crystal	symmetry	case	theory	result
Ni₂ScLaSi₂	-	(112̄0)-oriented film, ~8 Å thick, indexed on the ordered crystal's axes	PBEsol	lattice parameter a 6.995 Å; lattice constant b 7.125 Å; mean nearest-neighbour (NN) spacing 2.492 Å; thickness between the outermost atoms 6.312 Å
tetragonal Al₂CuSe₄	P4̄2m, No. 111	point defect P_{Se}, 1-in-16 replacement	r²SCAN	lattice parameter a 5.258 Å; lattice parameter c 5.926 Å; ⟨dNN⟩ (dopant site, 3-fold coordination) 2.350 Å; per-atom volume change ΔV/V0 0.034 %
MgGaAlO4	Cm	-	HSE06	lattice parameter a 10.02 Å; lattice constant b 5.800 Å; lattice parameter c 5.798 Å
V₂Ta₃C₅	-	(100)-oriented film, ~9 Å thick ({211} of the parent cubic lattice)	PBEsol	lattice parameter a 3.066 Å; lattice constant b 7.508 Å; mean nearest-neighbour (NN) spacing 2.016 Å; thickness between the outermost atoms 7.568 Å
BaCoGa4	Pmma	-	r²SCAN	lattice parameter a 7.728 Å; lattice constant b 4.020 Å; lattice parameter c 7.764 Å
trigonal Cu₂Rh	P3̄m1, No. 164	-	r²SCAN	lattice parameter a 2.615 Å; lattice parameter c 6.286 Å
monoclinic Sc₅SbSe₄	C2/m, No. 12	point defect Cl_{Se} (site 1 of 2), 1-in-12 replacement	r²SCAN	lattice parameter a 6.815 Å; lattice constant b 19.69 Å; lattice parameter c 3.920 Å; ⟨dNN⟩ (dopant site, 6-fold coordination) 2.991 Å; per-atom volume change ΔV/V0 0.460 %
monoclinic ordered Sn₀.₇₅Ge₀.₂₅Se	Pm, No. 6	-	rVV10	lattice parameter a 4.579 Å; lattice constant b 4.166 Å; lattice parameter c 11.68 Å